First-principles data

Q: What does r²SCAN give for tetragonal diplatinum silicide (I4/mmm) (tensile axis ∥ [001], all other σij = 0) (remark: past the first instability in r2SCAN)?
A: The minimum Pt–Pt distance at maximum stress among atoms that are neighbors in the unstrained crystal is 2.6 Å, the longest Pt–Pt bond length at peak stress (bonds as defined in the unstrained crystal) is 4.17 Å, the min. Pt-Si distance at max. stress (neighbors defined at zero strain) is 2.78 Å and the length of the longest original Pt–Si bond at the stress maximum is 2.78 Å.